First-principles data

tetragonal In2GaSbAs4 (I-42m) by MACE-MPA-0 (machine-learned potential) → ΔHf -0.11 eV/atom
orthorhombic MnCr6Al5 (Cmmm) by MACE-MPA-0 (machine-learned potential) → ΔHf 0.01 eV/atom
La4HfZrO10 (Amm2) by MACE-MPA-0 (machine-learned potential) → ΔHf -3.62 eV/atom
monoclinic Ge3Sn4 (C2/m) by AM05 (remark: doubtful: it includes the strain energy of another functional's geometry) → ΔHf 0.15 eV/atom
orthorhombic NaP3O4Br2 (Amm2) by PBEsol+D3(BJ) → ΔHf -1.16 eV/atom
tetragonal Lu4FeMg3 (P4/mmm) by PBEsol → ΔHf -0.03 eV/atom
CuAlSnSe4 (I-4) by PET-MAD-S 1.6 (machine-learned potential) → ΔHf -0.61 eV/atom
tetragonal LiCa2AlSe4 (I-4) by HSE06 → ΔHf -1.56 eV/atom
tetragonal Hf2RhAu3 (P4mm) by MS2 → ΔHf -0.71 eV/atom
ZrTiS2 (Pmma) by r2SCAN → ΔHf -1.65 eV/atom
Nb3Ru4Cu (I4/mmm) by PET-OMat-S (machine-learned potential) → ΔHf -0.18 eV/atom
orthorhombic HgGe2SnSe4 (Cmmm) by PBEsol → ΔHf -0.24 eV/atom
cubic dinickel silicide (Fm-3m) by optB86b-vdW → ΔHf -0.38 eV/atom; vs measured: Ni2Si (δ, orthorhombic, Pnma): formation enthalpy = -33.6 kcal/mol
trigonal ordered Sr0.5Ca0.5AuGa (P-3m1) by PBEsol → ΔHf -0.67 eV/atom
Tl2MnSiTe4 (I-42m) by HSE06 → ΔHf -0.40 eV/atom
Sc2BiS (R-3m) by PBEsol → ΔHf -1.32 eV/atom
monoclinic MnAu8Cu2 (C2/m) by r2SCAN → ΔHf -0.10 eV/atom
rhombohedral LiOsF6 (R-3) by HSE06 → ΔHf -2.21 eV/atom
hexagonal LaLi3Al2 (P6/mmm) by PBEsol+SOC (remark: doubtful: it includes the strain energy of another functional's geometry) → ΔHf -0.09 eV/atom
tetragonal RhCo3Ni2Pt6 (I4/mmm) by HSE06 (remark: doubtful) → ΔHf -0.40 eV/atom
trigonal Zr3TaSe8 (P-3m1) by r2SCAN+rVV10 → ΔHf -1.38 eV/atom
tetragonal CsNa2BiSe4 (I-42m) by PET-OMat-S (machine-learned potential) → ΔHf -0.70 eV/atom
AgRh2CoAl4 (R-3m) by GAM → ΔHf -0.56 eV/atom
tetragonal Ag5Cu3 (I4mm) by vdW-DF-cx (remark: doubtful: it includes the strain energy of another functional's geometry) → ΔHf 0.07 eV/atom